Computed values

1. Y2PbTe4 (C2/m): PBEsol mean electron effective mass 0.27 m_e
2. ScRhAu2(100) surface (I-4m2), slab thickness = 4.0 Å: HSE06 (remark: doubtful) density of states within about 0.2 eV of the Fermi level 0.299 states/eV per atom
3. Ag3In2GaSe6 (C2), Pb(In) (site 1 of 3), 1 in every 4 substituted: HSE06 (remark: doubtful: a missing or small moment may come from starting with too little spin, or none) calculated widest gap near the Fermi level 0.849 eV, calculated gap between filled and empty levels 0.000 eV, net spin moment of the cell 0.000 μB, largest spin moment on one atom 0.000 μB
4. Pb7S4Se3 (P1), Te substituting for Se (site 2 of 3), 1 in 6: PET-OMat-S (machine-learned potential) substitution energy 0.6 eV
5. NaScGe2O6 pyroxene(001) surface, slab thickness = 10.7 Å: HSE06 electron affinity 3.5 eV
6. VSnO2 (R-3m), (11-20) surface, 9.1 Å film: r²SCAN surface energy 0.8 J/m2
7. MgZrCu4 (F-43m): PBEsol density of states within about 0.4 eV of the Fermi level 0.488 states/eV per atom
8. Fe3Co4Ge2 (P-3m1): PET-OMat-S (machine-learned potential) bulk modulus 170 GPa
9. LiScI4 (C2/m), sheet, 2 layers: TM calculated smallest direct gap 1.715 eV
10. BaFeRhP2 (I-4m2): PBEsol elastic constant C33 126.8 GPa, elastic constant C44 46.12 GPa, Poisson's ratio (Hill average) 0.252, longitudinal speed of sound in a polycrystal 5.238 km/s, transverse speed of sound in a polycrystal 3.018 km/s, elastic Debye temperature 378.6 K
11. Hf3NbV8 (Cm), neutral V vacancy (site 2 of 4), 36-atom cell: HSE06 density of states within about 0.4 eV of the Fermi level 1.058 states/eV per atom
12. La5Ru2Ga (Fmmm), Y(La) (site 1 of 3), 1 in every 20 substituted: PBEsol substitution energy -0.1 eV
13. ZrRhGa(10-10) surface (P-62m), slab thickness = 18.7 Å: HSE06 calculated band gap 0.0 eV
14. La3ZrSb5 (P63/mcm), neutral V(Sb) (7-fold site), simulation box of 36 atoms: r2SCAN+rVV10 density of states within about 0.4 eV of the Fermi level 0.293 states/eV per atom
15. PtNi2Si4 (R-3m), (11-20) surface, 9.2 Å film: HSE03 (remark: doubtful: it includes the strain energy of another functional's geometry) surface energy 1.6 J/m2
16. ScHCl (R-3m), Bi(Sc), 1 in every 8 substituted: r2SCAN+D3(BJ) substitution energy 4.6 eV
17. HfMoGe(100) surface (Pnma), slab thickness = 10.4 Å: LDA (remark: doubtful: it includes the strain energy of another functional's geometry) surface energy 3.0 J/m2
18. Y2Pt2In(100) surface (P4/mbm), slab thickness = 15.4 Å: r2SCAN+SOC surface energy 1.5 J/m2
19. CsRb2YI6 (R3): HSE06 calculated widest gap near the Fermi level 4.708 eV, calculated gap between filled and empty levels 4.708 eV
20. Sc3AuIn2 (P4/mmm): HSE03 density of states within about 0.4 eV of the Fermi level 0.664 states/eV per atom
21. Ga2In3BAsSb5 (Pmm2): PET-OMAD-S (machine-learned potential) longitudinal speed of sound in a polycrystal 3.782 km/s, transverse speed of sound in a polycrystal 2.024 km/s, elastic Debye temperature 220.9 K
22. AgCuF3(001) surface (Pnma), slab thickness = 11.0 Å: PBEsol+DMFT (remark: doubtful: the run may have ended in a false, metastable or unconverged electronic or spin state) calculated band gap 2.7 eV
23. VFeRh14 (P4/mmm), neutral Fe(Rh) (site 2 of 5), pure-element reservoirs, 32-atom supercell: PBEsol formation energy -0.4 eV
24. Sc2HfB6 (P6/mmm): AM05 density of states within about 0.4 eV of the Fermi level 0.248 states/eV per atom